First-principles data

- ErPdAs2 in P4/nmm, on the lattice of UPdAs2: PET-OMat-S (machine-learned potential) K0 101 GPa